Task: estimate the LDA result for a neutral As interstitial in In4PAs2Sb [I-4] (32-atom cell, from the pure elements) (remark: doubtful: it includes the strain energy of another functional's geometry).
Answer: formation energy E$_f$ 2.2 eV

Q: What does r2SCAN give for the (010) TaSiC$_2$ surface [Cm, no. 8] (slab thickness = 8.1 Å)?
A: The calculated E$_{gap}$ is 0.0 eV.

Q: What does PBEsol give for the (001) Ca$_4$IrZn surface [C2/c, no. 15] (slab thickness = 11.0 Å)?
A: The work function is 2.9 eV.

Task: estimate the HISS result for Ge substituting for As in HfZrAs2S2 [C2] (1 in 10).
Answer: density of states within about 0.4 eV of the Fermi energy 0.128 states/eV per atom

Task: estimate the r²SCAN+rVV10 result for LiNi$_2$Cu$_9$ [P$\bar{3}$m1, no. 164].
Answer: density of states within about 0.4 eV of the Fermi energy 0.409 states/eV per atom and alloy formation enthalpy from the Pm$\bar{3}$m parent compounds LiCu$_3$ and NiCu$_3$ -17.92 meV per atom

Q: What does r²SCAN+rVV10 give for Si substituting for Sn in Co4Ga3Sn [R-3m] (1 in 4)?
A: The energy of substitution is -1.4 eV.

Task: estimate the r2SCAN result for the (100) LiMgBN$_2$ surface [I$\bar{4}$m2, no. 119] (slab thickness = 3.8 Å).
Answer: ionisation energy 4.9 eV

Q: What does PBEsol+DMFT give for the (001) surface of ScFe4P2 [P42/mnm] (5.3 Å film)?
A: The largest local d moment surviving at long times in the paramagnet is 1.714 Bohr magnetons, the largest instantaneous d-shell moment m$_{inst}$ is 2.289 Bohr magnetons and the quasiparticle mass renormalisation is 3.270.

Task: estimate the PBEsol result for the (100) ScZrTi$_2$P$_2$ surface [I4mm, no. 107] (slab thickness = 3.7 Å).
Answer: density of states within about 0.2 eV of the Fermi energy 1.627 states/eV per atom

Task: estimate the vdW-DF3-opt1 result for the (001) surface of Ti5VRh6 [Immm] (12.1 Å film).
Answer: density of states within about 0.2 eV of the Fermi energy 0.936 states/eV per atom

Q: What does PBEsol give for a substitutional silicon atom in Pt (1-in-27 replacement) (remark: doubtful)?
A: The energy of substitution is -1.5 eV.

Task: estimate the r2SCAN result for the (10-11) surface of Ti2V4W3 [P-3m1] (10.2 Å film) (remark: doubtful).
Answer: work function 3.7 eV

Task: estimate the HSE06 result for the neutral oxygen self-interstitial in Bi$_2$InO$_4$F [C2/m, no. 12] (supercell of 24 atoms).
Answer: maximum atomic displacement in the host lattice 0.417 angstrom

Q: What does PBEsol give for the (001) Al$_2$V$_2$O$_7$ surface [C2/c, no. 15] (slab thickness = 4.8 Å)?
A: The ionisation energy is 4.8 eV.

Task: estimate the r2SCAN result for Na$_2$AgTl$_3$S$_6$ [C2/m, no. 12] (remark: doubtful: the cell and its end members may not have kept one structure).
Answer: alloy formation enthalpy from the R$\bar{3}$m parent compounds AgTlS$_2$ and NaTlS$_2$ 2.818 meV per atom

Q: What does SevenNet-0 (machine-learned potential) give for 2H-YCuO$_2$ [P6$_3$/mmc, no. 194]?
A: The average volume per atom is 16 Å³ per atom.